Simulation summary

Calculations on Ba5Sb8S17 (#15) with r2SCAN+rVV10 yield a shortest Sb–S distance of 2.41 Å and a shortest Ba–S distance of 3.06 Å.

Calculations on Mg2Ga2Te5 (#164) with DFT-HSE06 yield a calculated lowest direct bandgap of 0.77 eV, a calculated band gap in the presence of spin-orbit coupling of 0.49 eV and a calculated spin-orbit-corrected direct band-gap energy of 0.49 eV.

With DFT-r2SCAN, we obtain for Ti3FeNi2 (#123) a Fe-site Vzz of 0.32 ×10²¹ V/m², an electric field gradient asymmetry η at the iron nucleus of 0.00, a Ni-site Vzz of -1.12 ×10²¹ V/m², an electric field gradient asymmetry η at the nickel nucleus of 0.00, a magnitude of e²qQ/h at the Ni site of 4.41 MHz and a highest ν_NQR(Ni) of 2.20 MHz.

Calculations on CaCoSi4O10 (Ccce) with r2SCAN+U yield a calculated lowest direct bandgap of 3.72 eV.

Calculations on NaGaSn2Cl6 (#146) with DFT-HSE06 yield a calculated band gap of 4.02 eV.

Calculations on ScCoCuIn (#216) with DFT-r2SCAN yield a G-modulus of 60.0 GPa, a Young's modulus (Y) of 152 GPa, a Poisson's ratio of 0.26, a D_calc of 7.32 g cm⁻³, a B of 108 GPa and an A^U of 0.94.

With DFT-r2SCAN, we obtain for NaPb2IO6 (Fm-3m) an electron effective mass mn* (density of states) of 0.86 m0, an electron effective density of states (Nc) at 300 K of 2e+19 cm^-3, a ΔE to next CB of 1.34 eV, a hole effective mass of 2.2 m0, a valence band DOS mass of 9.0 m0 and a valence-band effective DOS at 300 K of 6.8e+20 cm^-3.

With DFT-HSE06, we obtain for YOsPO (#129) a calculated band gap in the presence of spin-orbit coupling of 0.00 eV.

Calculations on Se (#12) with r2SCAN+rVV10 yield an electron effective mass m* of 0.30 m0.

With r2SCAN+rVV10, we obtain for BaYCuTe2Se (#63) a hole effective mass along the a axis of 0.30 m0, a hole effective mass along b of 0.70 m0 and a c-axis hole effective mass of 1.3 m0.

Calculations on K3TaPo4 (#217) with r2SCAN+rVV10 (remark: One compound that might be among its lowest competing phases, Ta21Po13 (structure by analogy, space group P6mm, with 136 atoms in its primitive cell), went uncalculated, so the energy above the hull may be too low) yield an E_hull of 19 meV per atom.

Calculations on KNaAuP (#11) with r2SCAN+rVV10 yield an average volume per atom of 24.2 Å³ per atom.

Calculations on LaZrSb (#139) with r2SCAN+rVV10 yield a magnitude of the spin contribution to the lanthanum magnetic moment in the presence of SOC of 0.21 Bohr magnetons.

Calculations on Zn5Al3 (R-3m) with DFT-r2SCAN yield a G-modulus of 30.7 GPa, a Young's modulus (Y) of 82.3 GPa, a Poisson's ratio of 0.34, a D_calc of 5.60 g cm⁻³, a B of 85.2 GPa and an A^U of 3.0.

Calculations on VFePd6 (#123) with DFT-r2SCAN yield an ε″ (interband, 3 eV) of 16 and an ε″ (interband, 5 eV) of 5.3.

With r2SCAN+rVV10, we obtain for C17H10ClF4N3 (#2) a shortest C–H distance of 1.08 Å, a shortest C–N distance of 1.31 Å, a shortest C–F distance of 1.33 Å, a shortest C–C bond length of 1.34 Å and a shortest C–Cl distance of 1.74 Å.